DFT results

## YBiO₂Se (#63)
PBEsol results
polycrystalline P-wave velocity: 4.124 km s⁻¹
shear sound speed (polycrystalline): 2.123 km s⁻¹
Debye temperature from elastic wave velocities: 272.2 K

## WAl2 (Cmcm), at 3 GPa
r2SCAN results
a: 3.692 angstrom
b-axis length: 13.11 angstrom
c: 3.657 angstrom
density ρ: 8.927 g cm⁻³
mean NN distance: 2.606 angstrom
minimum first-shell distance around W: 2.619 angstrom